HCOOH* dissociation to HCOO* and H* on the PhEt-covered Ru(0001) surface (1.3 PhEt/nm²), 1.59 nm² cell, PhEt: ethylbenzene
functional: RPBE//rev-vdW-DF2
E_a from the adsorbed reactant: 0.33 eV
activation barrier for the back reaction starting from separately adsorbed products: 1.29 eV

the reaction MoO2Cl2* → MoOCl2* + O* on Mo(321)
functional: rev-vdW-DF2
remark: this method missed its lab check; it probably has a faster way to split
E_a from the adsorbed reactant: 0.28 eV
saddle-point energy with respect to the gaseous reactant: -5.89 eV